First-principles data

When the band of the scissor of NH2 bonded to Si (4 modes per cell) at the reacting site before the step Ru(chd)(CO)3 → Ru(chd)(CO)2* + CO (chd = 1,3-cyclohexadiene) on β-Si3N4(0001) covered with NH2 (6.0 nm⁻²) and NH (6.0 nm⁻²) (1.5 nm² surface cell) is calculated with r²SCAN+rVV10 (remark: such values missed their lab check in r2SCAN+rVV10), the ω_harm (intensity-weighted mean) is 1531 cm-1 and the harmonic freq. (deuterated, H → D) is 1150 cm-1. We ran rev-vdW-DF2 on the AlH2F* → AlHF* + H* step on Al-terminated D0₂₃-ZrAl3(110) (remark: this method puts whole depositions too far uphill) and found that its ΔrE for separately adsorbed species is 0.12 eV. We ran r²SCAN+rVV10 on Ba-doped m-HfO2 (P21/c), 6.25 cat% Ba, with 3.12% compensating O vacancies (in-plane lattice fixed to the polar phase's (111) plane at 0% biaxial strain, most stable orientation of this phase, one Hf30Ba2O62 special quasirandom structure) (remark: the monoclinic phase is strongly distorted) and found that its Ba effective coordination number is 6.6, its mean bond length around Ba is 2.611 Å, its Hf effective coordination number is 6.1, its mean bond length around Hf is 2.108 Å, its O effective coordination number is 3.1 and its mean bond length around O is 2.112 Å. When a surface O atom (bonded to H and 2 Hf; 0.3 Å below the adsorbate-free surface's top heavy atom) beside the adsorbed product of the step O-Hf(OtBu)3* + H2O → O-Hf(OH)(OtBu)2* + tBuOH (earlier: Hf(OtBu)4 binds at O-H and loses OtBu as tBuOH) on hydroxylated m-HfO2(-111) slab with 2.3 singly coordinated and 2.3 bridge-bonded OH groups per nm² of surface (adsorbed at an areal density of 0.76/nm²) is calculated with r²SCAN on r²SCAN+rVV10 geometries (remark: the product may have lower forms), the net Bader charge of the oxygen atom in the ground state is -1.29 e and the O Bader charge (core-hole state, incl. hole charge) is -0.82 e. When the etch step (*C)2(*CH)CH → the surface without it + CH2(g) (CH2 leaving, with its neighbour's H) on diamond(100)-(2×1) with H on both atoms of every dimer, one each (1.01 nm² supercell) is calculated with rev-vdW-DF2//r²SCAN+rVV10 (remark: r2SCAN+rVV10 missed its lab check on desorption; for the first to leave a perfect terrace; its electronic state is in doubt; other bonds change too), the ΔE to the separated products is 10.58 eV. We ran r²SCAN on r²SCAN+rVV10 geometries on a Cl atom (bonded to 3 Rh of the surface; one of 2 alike) of reacted MoOCl4 (split into Cl2MoO (on Rh) and 2 × Cl (on Rh)) on adsorbate-free Rh(111) (adsorbed at an areal density of 1.01/nm²) (remark: other products may be lower) and found that its net Bader charge of the chlorine atom in the ground state is -0.40 e, its Cl Bader charge (core-hole state, incl. hole charge) is 0.00 e, its adsorbate Bader electron gain in the core-hole state (overstates charge transfer) is 0.68 and its range of initial-state Cl 2p3/2 core-level shifts among like atoms (max − min) is 0.06 eV. We ran DFT-HSE06 on C on Al's site next to Ca on Al's site in alpha-Al2O3 (R-3c) (charge -1, spin 1/2, about C1 symmetry, nucleus: O with 1 C at 1.34 Å, 2 Al at 1.89 to 2.10 Å and 1 Ca at 2.11 Å, 1.34 Å from the atom with the most spin) and found that its a_iso(¹⁷O) is -41.1 MHz, its anisotropic ¹⁷O hyperfine coupling constant b (A∥ = a + 2b) is -13.8 MHz, its electric quadrupole interaction constant eQV_zz/h of O-17 is -8.81 MHz, its asymmetry parameter of the electric-field-gradient (EFG) tensor is 0.21, its Voronoi spin population of the atom is 0.070 electrons and its s-projected spin magnetization within the atom's PAW sphere is 0.004 electrons. We ran HISS on a N substitutional on O (NO) in m-zirconium oxide (3-fold Zr-coordinated O site, mean distance 2.09 Å, total magnetic moment 1 μB for q = +2 and 0 μB for q = +1, metastable configuration for q = +1) (remark: it has rearranged away from the named sites; one charge is never the lowest (negative U); such values missed their lab check) and found that its ΔE_rel at q = +2, initial geometry q = +1 is 1.85 eV, its S (q = +2, from the q = +1 geometry) is 60, its effective phonon energy at charge +2, +2/+1 configuration coordinate is 28 meV, its ΔE_rel at q = +1, initial geometry q = +2 is 1.34 eV, its S (q = +1, from the q = +2 geometry) is 38 and its effective phonon energy at charge +1, +2/+1 configuration coordinate is 30 meV. We ran CCSD(T)//ωB97X-D3(BJ) on the electron-induced ion-pair dissociation of gaseous SnF4(OH2) into H2O⁺ and SnF4⁻ (remark: not checked against measurements) and found that its minimum energy thermochemically required for the reaction at 0 K is 10.90 eV. We ran DFT-HSE06 on an O vacancy near the interface of HfO2/SiO2 on Si(001) (model 2) (2.8 Å inside a-SiO2, from interface 3, the second interface of SiO2 with HfO2, at a 2-fold Si-coordinated site) (remark: one site in one model; one charge is only metastable; not converged with the cell's size; this method missed its lab check; includes rebonding) and found that its 1D configuration coordinate offset ΔQ, charge states +2/0 is 23.0 amu^½ Å. When the reaction Ni(iPr-dad)2* → Ni(iPr-dad)* + iPr-dad* on Ni(111) (iPr-dad: 1,4-diisopropyl-1,4-diazabutadiene) is calculated with optB88-vdW//rev-vdW-DF2 (remark: this method puts whole depositions too far uphill), the ΔrE for separately adsorbed species is -0.66 eV. We ran transition-state theory on r²SCAN+rVV10 on an individual nickel adatom on the surface of monolayer 1T-PtS2 (remark: this method missed its lab check on barriers) and found that its site-to-site jump frequency per path along the easiest direction at 25 °C is 2.1e+07 s⁻¹, its site-to-site jump frequency per path along the easiest direction at 100 °C is 2.3e+08 s⁻¹, its site-to-site jump frequency per path along the easiest direction at 250 °C is 3.6e+09 s⁻¹ and its site-to-site jump frequency per path along the easiest direction at 400 °C is 1.6e+10 s⁻¹. When single F atom on free-standing 1L h-BN with a 21.8° 5–7 tilt grain boundary and B–B bonds (the two faces of the relaxed defect are inequivalent, one labelled upper) is calculated with r²SCAN+rVV10 (remark: barely checked against measurements), the binding energy at the most stable site (relative to the free atom, positive if bound) is 3.38 eV, the E(adsorbed) − E(sheet) − ½E(F2), deepest site is -2.54 eV and the lowest-energy-site energy relative to adsorption on the pristine layer is -1.75 eV. When the aqueous cleavage of the Cd-S bond of Cd(OH)(H2O)2-SH (a cluster model of CdS) by HCl (3 further explicit waters, etchant at 1 mol/L, its parts already together, a path on which the metal first binds the new group) is calculated with ωB97M-V/SMD//B3LYP-D4 (remark: this method missed its lab check; includes the metal's uptake of water; the metal may hold too few waters), the relative Gibbs energy of the pre-reactive complex (25 °C, separated reactants as zero) is -74.8 kJ mol⁻¹, the ΔG_TS1 relative to the sum of the isolated reactants (Cd–Cl bond making, T = 25 °C) is -69.9 kJ mol⁻¹, the free energy at 25 °C of the intermediate with the bond unbroken and a new non-aqua ligand on the metal centre, relative to the isolated reactants is -89.8 kJ mol⁻¹, the relative free energy of TS2 at 25 °C (Cd-S cleavage, separated reactants taken as zero) is -31.7 kJ mol⁻¹ and the G_rel of the product complex (25 °C, reference: infinitely separated reactants) is -35.5 kJ mol⁻¹. When a regular As-As bond with added F near the interface of Al2O3 on As-terminated GaAs(001) (1.0 Å into the GaAs from interface 1, the upper As-terminated (001) face of GaAs against Al2O3) is calculated with DFT-r2SCAN (remark: one site in one model; the passivant doesn't stay bonded at the defect; the defect moves or rebonds away from this site; includes a wider rearrangement of the stack; not checked against measurements), the binding energy Eb referenced to an isolated F atom, positive for a bound state, with the defect charge unchanged at -1 is 6.19 eV, the F binding energy Eb (free-atom reference, EF at the GaAs VBM, positive = bound) is 4.98 eV, the F binding energy relative to the gas-phase atom (positive when bound, EF midway between the VBM and CBM of GaAs) is 5.41 eV and the energy released on binding a free F atom with the Fermi level at the bottom of the GaAs conduction band is 5.83 eV. When an O vacancy near the monoclinic-HfO2(001)/amorphous-SiO2 interface (2.2 Å into the amorphous SiO2 from interface 1, total charge 0, reaction: among the atoms of Si-Si + NH3, a step that breaks Si-Si and N-H and forms Hf-O, Hf-N, Hf-O, Si-O and Si-H) is calculated with DFT-r2SCAN (remark: one path at one site in one model; not checked against measurements), the formation energy of the initial state from the neutral site and gas-phase NH3 is -0.42 eV and the FS energy referenced to the separated reactants, neutral site and gas-phase NH3 is -2.69 eV.